compound  space group  case  method  remark  result
dissociation of gaseous HfCl4(AsH3) into HfCl4 and AsH3  -  -  r2SCAN-D4//ωB97X-D3(BJ)  not checked against measurements  bond dissociation energy (BDE) at 0 K 0.25 eV
5-atom Ir cluster on bare W-terminated WC(0001)  -  energetically best arrangement flat on the substrate  r2SCAN+rVV10  -  d_min(Ir-Ir) in the cluster 2.82 angstrom; distance to the nearest surface W atom 2.43 angstrom; Σq_Bader over the cluster atoms -3.87 e; ms of the cluster (Hirshfeld, net) 0.0 μB; adhesion energy relative to the free cluster frozen in its supported geometry (positive = bound) 29.42 eV
InGaZnO4 in the amorphous state  -  In atom (bonded to 6 O; 2.68 Å from the defect) at interstitial H (charge -1; as a hydroxyl; nearest metals Zn at 2.2 Å, Zn at 2.3 Å, Ga at 2.4 Å, In at 2.7 Å and In at 3.0 Å)  HSE06 on r2SCAN geometries  such values missed their lab check, which had only other elements; a learned potential made the glass; it may ionize in a larger cell; metals trap two of the electrons, and in HSE06 such forms are almost never as stable as charge +1; includes a lasting rearrangement of the glass  ¹¹⁵In NQCC (C_Q) -235 MHz
carbon  Fd-3m  germanium-vacancy complex, μ_tot(q = 0) = 2 μB, μ_tot(q = -1) = 1 μB  HSE06  -  ε(0/−) − Ev 1.93 eV; Ec − ε(0/−) 3.37 eV
uncovered (110) face of tungsten  -  surface W atom (bonded to H and 10 W, and to C of the adsorbate; level with the adsorbate-free surface's top heavy atom) beside reacted SiH(NMe2)3 (split into C6H18N3Si (on W) and H (on W)), θ = 0.88 nm⁻²  PBEsol ΔSCF on r2SCAN+rVV10 geometries  its lab check passed, but had no case like this; other products may be lower  W 4f7/2 XPS peak position on a Fermi-referenced binding-energy scale calibrated with one measured line 31.33 eV; W 4f7/2 binding energy shift relative to the substrate peak -0.06 eV
reaction of [TiO(H2O)5]²⁺ with NH2OH in water to give [Ti(NH2O)(OH)(H2O)4]²⁺ and H2O  -  ligand, in any protonation state: hydroxylamine  DLPNO-CCSD(T)/CBS//B3LYP-D4 plus ωB97M-V/SMD solvation with no outer waters  not checked against measurements, and ωB97M-V/SMD's mean absolute error on binding constants is 8.1 log units  log10 equilibrium constant (25 °C) 0.9
clean (0001) facet of Ru  -  reaction Ru(EtCp)2 → C14H17Ru* + H* (by C-H scission; Ru(EtCp)2 = bis(ethylcyclopentadienyl)ruthenium) at a full inhibitor layer of pyridine (bound by pyridine → pyridine*; 2.5 per nm²), less one molecule per cell,, 1.57 nm² supercell, gas pressure 10 Pa  transition-state theory on optB88-vdW//r2SCAN+rVV10  not checked against measurements; assumes that the H is carried off; with estimated vibrations  log10 of the net rate per site in s⁻¹ at 150 °C, ignoring competing reactions -0.2; log10 of the net rate per site in s⁻¹ at 250 °C, ignoring competing reactions 0.1; log10 of the net rate per site in s⁻¹ at 350 °C, ignoring competing reactions -0.1
cyclo[CH2CH2CH2CH2CHCH]* + * → cyclo[CH2CH2CH2CHCHCH]* + H* over Mo(110)  -  -  harmonic transition-state theory on RPBE//rev-vdW-DF2  -  log10 of the forward rate coefficient in s⁻¹ at 200 °C 10.8; log10 of the forward rate coefficient in s⁻¹ at 300 °C 11.2; log10 of the forward rate coefficient in s⁻¹ at 400 °C 11.5; log10 kb (s⁻¹ per site, unit coverages) at 300 °C 7.4; log10 of the reactive sticking probability at 300 °C -3.3
amorphous WO3 with 4.1 × 10¹⁴ OH/cm² (model of W native oxide)  -  inhibitor layer of acetylacetone (enol) (bound by Hacac → C5H7O2* + H*), 1.46 nm² periodic slab model  r2SCAN+rVV10  this method missed its lab check on layers' densities and losses; one more molecule would fit; one patch of a glass that a learned potential made; this layer may not form  coverage-dependent reaction energy per added molecule (0 to 0.7 molecules per nm²) -1.33 eV; coverage-dependent reaction energy per added molecule (0.7 to 1.4 molecules per nm²) -0.17 eV
the reaction SiCl3N(CH3)2* → SiCl2N(CH3)2* + Cl* on Si-terminated TiSi(210) (axes b < c < a)  -  -  rev-vdW-DF2  -  dTS(Si-Cl), breaking bond 2.11 angstrom; transition-state imaginary-mode wavenumber with immobile slab atoms, sign dropped 56 cm⁻¹; net Bader charge of the adsorbate at the transition state -0.31 e; change in forward activation energy on including zero-point energy 0.01 eV
gas-phase dissociative electron attachment e⁻ + AlH2(OiPr) → AlH(OiPr) + H⁻  -  -  B2GP-PLYP-D3(BJ)//ωB97X-D3(BJ)  not checked against measurements  thermochemical threshold at 0 K 3.00 eV
layered hexagonal Al0.75Sc0.25N doped with 2.08 cat% Y, held flat  -  stress-free, Al35Sc12YN48 SQS supercell, one configuration  r2SCAN+rVV10  -  volume per cation 21.49 Å³; lattice parameter ratio c/a 1.252